Calculated properties

When AcZn2PAs4 (I-42m) is calculated with rSCAN (remark: doubtful: it includes the strain energy of another functional's geometry), the formation energy is -0.50 eV atom⁻¹.
When trigonal Cd3SSe2 (P3m1) is calculated with MACE-MPA-0 (machine-learned potential), the formation energy is -0.64 eV atom⁻¹.
We ran HSE on monoclinic mercury lead iodide HgPb2I4 (C2/m) (remark: doubtful: it includes the strain energy of another functional's geometry) and found that its formation energy is -0.67 eV atom⁻¹.
We ran GGA-PBEsol on cubic nickel platinum nitride Ni3PtN (Pm-3m) and found that its formation energy is -0.04 eV atom⁻¹.